Calculated properties

At the HSE06 on r2SCAN+rVV10 geometries level, Pca2₁ Hf0.5Zr0.5O2 with Y on 12.5% and W on 6.25% of the cation sites (zero pressure, single Hf13Zr13Y4W2O64 SQS realization, lowest switching path found with all atoms free to move independently, 32 f.u.) shows a calculated band-gap energy (at the transition state) of 4.06 eV.

At the r2SCAN level, the vacancy–Mg complex (V_O–Mg_Zr) in m-ZrO2 (charge -2, on the O site with 4 Zr at 2.15 to 2.27 Å, atom: Mg with 6 O at 2.02 to 2.43 Å, part of the defect) (remark: the vacancy's electrons may be shared out unevenly) shows a ground-state q_Bader(Mg) of 1.70 e.

At the HSE06 on r2SCAN geometries level, an In atom (bonded to 5 O at 2.05 to 2.28 Å) in amorphous In-Ga-Zn-O (In:Ga:Zn = 10:1:1) (undefected host, quenched structure no. 5) (remark: such values missed their lab check, which had only other elements; a learned potential made the glass) shows an indium-115 quadrupolar coupling C_Q of 167 MHz.

At the HSE06 on r2SCAN geometries level, an O atom (bonded to 2 In and 1 Ga; 3.99 Å from the defect) at an O vacancy with one H 4.1 Å away (charge -1; as H on metal; the missing O was bonded to 1 In and 2 Ga; the metals nearest to the vacant site are In at 1.6 Å, In at 1.6 Å, In at 2.9 Å, In at 3.2 Å and Ga at 3.5 Å) in a-In-Ga-O (cation ratio In:Ga = 2:1) (remark: such values missed their lab check; a learned potential made the glass; metals trap two of the electrons, and in HSE06 such forms are almost never as stable as charge +1) shows an electric quadrupole coupling constant C_Q of the O-17 nucleus of 5.88 MHz.

According to HSE06, Be on C's site next to N on C's site in C in Fd-3m (charge +1, spin 1, about C3v symmetry, nucleus: Be with 1 N at 1.59 Å and 3 C at 1.71 Å, part of the defect, 1.71 Å from the atom with the most spin) has a ⁹Be isotropic hyperfine interaction constant a of 3.18 MHz, an axial component b of the beryllium-9 hyperfine tensor (A∥ = A_iso + 2b) of 1.89 MHz, a ⁹Be quadrupole coupling constant of -0.62 MHz, an asymmetry parameter η of 0.00, a ∫(ρ↑ − ρ↓) dV over the atom's Voronoi cell of 0.224 electrons and a l = 0 projected spin population in the atom's PAW sphere of -0.001 electrons.

At the r2SCAN+rVV10 level, the ligand transfer O* + CF4 → O-CF3* + F*, which hands F to a top In atom (originally bonded to 5 O) on clean In2O3(111), bixbyite (D5_3) structure (lateral cell area of 1.78 nm²) shows a Bader charge of the reacting In atom in the activated complex of 1.99 e, a Bader charge of the reacting O atom in the activated complex of -1.12 e, a Bader charge of the reacting C atom in the activated complex of 2.34 e and a Bader charge of the reacting F atom in the activated complex of -0.63 e.

At the r2SCAN+rVV10 on rev-vdW-DF2 geometries level, an ordered monolayer of the phosphonic acid C8H19O3P (R-PO(OH)2 → RPO3H* + ½ H2, R = octyl) on bare (111)-oriented palladium surface (3.81 molecules per square nanometre, with 1 in the computational cell) (remark: not checked against measurements; r2SCAN+rVV10's magnetism here may be an artefact) shows a Φ_bare of 5.33 eV.

According to r2SCAN-D4//ωB97X-D3(BJ), the gas-phase ligand-exchange reaction NbI5 + Al(C2H5)3 → Nb(C2H5)I4 + Al(C2H5)2I (remark: not checked against measurements; one step's saddle wasn't found in DFT) has a H(TS) − ΣH(isolated starting reactants) at 298 K for step 1 of 2 on the singlet path of -16.7 kJ mol⁻¹.

At the r2SCAN+rVV10 level, the etch step (*Si)(*SiF)2SiF + Cl2(g) → (*Si)(*SiF)SiClF + *SiClF (Cl2 breaking the Si-Si chain bond) on F-covered Si(110) with one adatom bound to each topmost Si (periodic slab with a lateral area of 1.25 nm²) shows a zero-point energy correction to the adsorption energy prior to reaction of 0.02 eV and a ZPE correction to ΔE_rxn (product relative to separated reactants) of 0.06 eV.

According to harmonic transition-state theory on RPBE//rev-vdW-DF2, SiH3Cl* dissociation to SiH2Cl* + H* on the (112) face of Si-terminated tetragonal MoSi2 carrying 9.7 CO per nm² (simulation cell of 1.24 nm² in the surface plane) (remark: the layer has a lower arrangement that the search missed; the surface itself rearranges; counts from the reactant's rearranged layer; the top may be too high, as its layer is in a higher form than the reactant's; may include a further rebuilding of the surface) has a log₁₀ of the reaction probability per gas-surface collision at 300 °C, without blocking by the layer of -25.6.

According to ωB97M-V//ωB97X-D3(BJ), the gas-phase ligand-exchange reaction RuOF4 + AlI3 → RuOF3I + AlFI2 (remark: not checked against measurements) has a H(TS) − ΣH(isolated starting reactants) at 298 K for step 2 of 2 on the singlet path of -113.4 kJ mol⁻¹.

According to HSE06 on r2SCAN geometries, an In atom (bonded to 6 O at 2.13 to 2.27 Å) in a-In-Zn-O (cation ratio In:Zn = 1:1) (undefected host, quenched structure no. 6) (remark: such values missed their lab check, which had only other elements; a learned potential made the glass) has an indium-115 quadrupolar coupling C_Q of -85 MHz.

According to r2SCAN, one impact of a neutral 15 eV Ar atom on clean amorphous Al2O3 surface (normal incidence, aimed at a point 0.1 Å from the middle of the widest gap between the top atoms, trajectory passing 0.60 Å from O 1.6 Å below the top and 1.78 Å from Al 1.7 Å below the top, slab at 0 K, at peak force on the projectile) (remark: not checked against measurements; one trajectory, not a mean; a learned potential made the glass) has an E_pot relative to the resting slab plus the isolated projectile of 5.60 eV.

At the r2SCAN+rVV10 level, the reaction Si-N + HCl → Si-Cl + H-N of one molecule with one Si-N bond in Si4O5N2 glass (one representative scissile bond of 1.73 Å making angles of 107° and 129° at N, first shells: 2 O and 2 N around the attacked Si, 3 Si around the leaving N) (remark: this method missed its lab check on reaction energies; a learned potential made the glass; the attacked bond doesn't fully break) shows a reaction energy ΔE referenced to the isolated molecule and the bare glass, negative if favorable of 1.12 eV.

According to rev-vdW-DF2, the reaction Si3H8* → SiH3SiHSiH3* + H* on Ru/Si-terminated CsCl-type RuSi(110) precovered with 12.3 O per nm² (0.97 nm² cell) (remark: this method missed its lab check on clean surfaces' barriers; the surface itself rearranges; the layer rearranges into a lower form than its reference; an adsorbed state may be short-lived; it may split as it lands; the layer has a lower arrangement that the search missed; the barrier may be too high, as the path starts above the reactants' lowest state; counts from the reactant's rearranged layer; the top may be too high, as its layer is in a higher form than the reactant's; the search may have missed a lower arrangement of the layer; may include a further rebuilding of the surface; a lower path, on which other bonds change too, may exist) has a reaction barrier measured from the adsorbed reactant of 0.69 eV.

At the r2SCAN ΔSCF on HSE06 geometries level, an O atom (bonded to 2 Si at 1.61 to 1.65 Å with an angle of 135°; 2.6 Å from the defect's centre; 0.6 Å into the Si from the Si/SiO2 interface at the channel's upper face) at interstitial O (charge 0; 1.4 Å into the amorphous SiO2 from the Si/SiO2 interface at the channel's upper face) in a stack of HfO2 on Si(001) with an interfacial SiO2 layer (remark: atoms' shifts narrowly missed their lab check; one small model of the interface; atoms move off their sites; includes this model's interface dipole) shows an O 1s core-level shift relative to the mean binding energy inside the defect-free amorphous SiO2 on the channel's upper face of -1.06 eV.